First-principles data

The neutral Sc vacancy (site 3 of 4) in Y3Sc4InN8 (space group #160) (48-atom cell) was studied in DFT (LDA) (remark: doubtful: the moment doesn't fit the electron count, so bands are partly filled on this k-mesh), where its calculated widest gap near the Fermi level equals 0.411 eV and its calculated gap between filled and empty levels equals 0.000 eV. Within DFT-PBEsol, Pt4Ni (space group #12) is found to have a volume of 14.3 Å³ per atom. Within HISS, Si incorporated on the P sublattice (site 1 of 2) in Mg2Sn2P3As (space group #5) (1 in 12) (remark: doubtful) is found to have a calculated widest gap near the Fermi level of 0.936 eV. W incorporated on the Pd sublattice in A15 V3Pd (space group #223) (1 in 8) was studied in DFT-PBEsol, where its substitution energy equals 0.15 eV. Pb incorporated on the Ga sublattice (12-fold site) in Sc3PdGa5 (space group #189) (10% Pb) was studied in DFT-r2SCAN, where its density of states within about 0.4 eV of the Fermi level equals 0.332 states/eV per atom. Within r2SCAN+SOC, the NaSr3Sb2H (100) surface (space group #71) (11.8 Å film) (remark: doubtful: it includes the strain energy of another functional's geometry) is found to have a surface energy of 0.93 J/m². W incorporated on the Ta sublattice (site 1 of 3) in Ta5Al3 (space group #65) (1 in 20) was studied in SCAN, where its density of states within about 0.4 eV of the Fermi level equals 0.558 states/eV per atom. Within DFT-PBEsol, NaLi2Sc6Nb3N12 (space group #42) is found to have a transverse speed of sound in a polycrystal of 4.898 km/s and an elastic Debye temperature of 728.1 K. Within r2SCAN+SOC, the neutral Pd vacancy (site 3 of 3) in Ca2Pd3AuSi4 (space group #115) (40-atom cell) is found to have a density of states within about 0.4 eV of the Fermi level of 0.446 states/eV per atom. Within DFT-r2SCAN, the (100) surface of RuCoNiAl (space group I-4m2) (7.2 Å film) is found to have a net moment of 0.86 μB per atom. Within optB88-vdW, the CaTiN2 (100) surface (space group #59) (3.6 Å film) is found to have an ionization potential of 3.65 eV. RbLiHgF6 (space group #149) was studied in DFT-PBEsol, where its energy of formation equals -1.79 eV per atom. the SrTl (110) surface (space group #221) (8.5 Å film) was studied in DFT-r2SCAN, where its work function equals 3.23 eV. Cl incorporated on the Te sublattice in Cu3NbS2Te2 (space group #35) (1 in 8) was studied in DFT-HSE06, where its calculated gap between filled and empty levels equals 0.962 eV, its net spin moment of the cell equals 1 μB and its largest spin moment on one atom equals 0.683 μB. Within r2SCAN+SOC, Al incorporated on the Cd sublattice (next to 2 S and 2 Se) in Cd5ZnS4Se2 (space group #25) (1 in 20) (remark: doubtful: it includes the strain energy of another functional's geometry) is found to have a substitution energy of 0.15 eV. the Fe8Pt (100) surface (space group #139) (4.3 Å film) was studied in DFT-r2SCAN, where its calculated band gap equals 0.00 eV.